Computed values

tetragonal Ba2Au (I4/mmm), Sr_{Ba}, substituted fraction x = 1/18
functional: HSE06
density of states within about 0.4 eV of the Fermi energy: 0.805 states/eV per atom

rhombohedral Ba2Pt6AlP (R-3m), neutral Ba_{i}, periodic cell with 30 atoms
functional: SOGGA
density of states within about 0.4 eV of the Fermi energy: 0.350 states/eV per atom

cubic Hf2CuGa (Fm-3m), (110) face, slab thickness = 9.2 Å
functional: r2SCAN
avg. NN distance r_NN: 2.751 Å
film thickness measured between the outermost atomic centers: 7.695 Å
min. internuclear distance: 2.673 Å

orthorhombic CaMg3O4 (Cmmm), Bi_{Ca}, substituted fraction x = 1/6
functional: r2SCAN
net μ_spin per cell: 1 μ_B
largest local spin magnetic moment μ_spin: 0.172 μ_B